Simulation summary

Formula; Case; Method; d(Al–Cl) for the bond broken by the reaction [Å]; Aluminum-chlorine bond order from Mayer analysis for the bond that the reaction breaks; Al–Si distance (bond formed in the reaction) [Å]; Al-Si MBO (bond formed on reaction); Si–Cl distance (bond formed in the reaction) [Å]; Si-Cl MBO (bond formed on reaction)
intermediate in the insertion reaction Al(CH3)2Cl + SiH2 → Al(SiH2Cl)(CH3)2 in the gas phase; singlet, with both the reactant and the product bonds; ωB97X-D3(BJ); 2.51; 0.40; 2.40; 0.77; 2.20; 0.82